When LaNiIrAl5 (Imm2) is calculated with DFT (r2SCAN), the computed SOC-corrected band gap is 0.00 eV.
We ran r2SCAN+rVV10 on K2S4UY (P2/m, no. 10) and found that its computed SOC-corrected band gap is 0.00 eV.
When BiZr8 (I4/mmm, no. 139) is calculated with DFT (r2SCAN), the computed SOC-corrected band gap is 0.00 eV.
When Fe4GaTa3 (R-3m, no. 166) is calculated with DFT (r2SCAN), the computed SOC-corrected band gap is 0.00 eV.
We ran DFT (r2SCAN) on Al8Hf2Ir (P4/mmm, no. 123) and found that its computed SOC-corrected band gap is 0.00 eV.
We ran DFT (r2SCAN) on FeHf4NiP2 (Pm, no. 6) and found that its computed SOC-corrected band gap is 0.00 eV.
When AlSnTi2 (P4/mmm, no. 123) is calculated with DFT (r2SCAN), the computed SOC-corrected band gap is 0.00 eV.
When B2Co5Hf2Zn (P4/mbm, no. 127) is calculated with DFT (r2SCAN), the computed SOC-corrected band gap is 0.00 eV.
We ran DFT (r2SCAN) on C3Ge3Nb4W2 (C2/c, no. 15) and found that its computed SOC-corrected band gap is 0.00 eV.
We ran r2SCAN+U on Cr2O8PoSn (Cmmm, no. 65) and found that its computed SOC-corrected band gap is 0.00 eV.
We ran DFT (r2SCAN) on Au7YZn5 (Imm2, no. 44) and found that its computed SOC-corrected band gap is 0.00 eV.
We ran hybrid DFT (HSE06) on La2PPd2Sb (P-6m2, no. 187) and found that its computed SOC-corrected band gap is 0.00 eV.
When Ir2NiSn4 (R-3m, no. 166) is calculated with DFT (r2SCAN), the computed SOC-corrected band gap is 0.00 eV.
We ran DFT (r2SCAN) on Au4Ga3La2Si (P-4m2, no. 115) and found that its computed SOC-corrected band gap is 0.00 eV.
When Au2Ca4Sr (P2_1/m, no. 11) is calculated with DFT (r2SCAN), the computed SOC-corrected band gap is 0.00 eV.
When Ag2Se6Sn3 (C2/m, no. 12) is calculated with hybrid DFT (HSE06), the computed SOC-corrected band gap is 0.00 eV.
We ran r2SCAN+rVV10 on AuBaBiPtSb (P2_1/m, no. 11) and found that its computed SOC-corrected band gap is 0.00 eV.
We ran r2SCAN+rVV10 on Au2SnTe3 (C2/m, no. 12) and found that its computed SOC-corrected band gap is 0.00 eV.
As measured, TaN (ε, hexagonal B35) has a band gap of 0 eV (a metal, no gap). We ran hybrid DFT (HSE06) on θ-tantalum nitride (P-6m2, no. 187) and found that its computed SOC-corrected band gap is 0.00 eV.
When Ba3Pt8In (R3m) is calculated with DFT (r2SCAN), the computed SOC-corrected band gap is 0.00 eV.
When MgZn2Sb2 (P-3m1) is calculated with hybrid DFT (HSE06), the computed SOC-corrected band gap is 0.00 eV.
When Cu2I6Np (C2/m, no. 12) is calculated with r2SCAN+rVV10, the computed SOC-corrected band gap is 0.00 eV.
We ran DFT (r2SCAN) on FeHf6Pt2 (Amm2, no. 38) and found that its computed SOC-corrected band gap is 0.00 eV.
We ran hybrid DFT (HSE06) on BHHgS (R3m, no. 160) and found that its computed SOC-corrected band gap is 0.00 eV.